First-principles data

hexagonal Li2Pt (P6/mmm, hexagonal), lattice parameters set to Li2Zn values by GGA-PBEsol => mean distance to the nearest neighbour 2.553 Å, mean distance from the Pt site to its 14 nearest neighbours 2.833 Å
monoclinic Ga5AlN6 (Cm, monoclinic), ε_biax = +2.4% in the (001) plane, all other strains zero by GGA-PBE => mean distance to the nearest neighbour 1.973 Å, shortest distance from Al to its first shell of neighbours 1.932 Å, longest distance from Al to its first shell of neighbours 1.957 Å
monoclinic Pt4Pd3NiSi8 (Pm, monoclinic), ε_biax = +3% in the (001) plane, all other strains zero by r2SCAN meta-GGA => mean distance to the nearest neighbour 2.427 Å, shortest distance from Ni to its first shell of neighbours 2.376 Å, longest distance from Ni to its first shell of neighbours 3.010 Å
monoclinic HfWZr2Si4 (Pm, monoclinic), ε = -3% along [010], all other strain components zero by GGA-PBEsol => mean distance to the nearest neighbour 2.507 Å, shortest distance from Hf to its first shell of neighbours 2.664 Å, longest distance from Hf to its first shell of neighbours 2.849 Å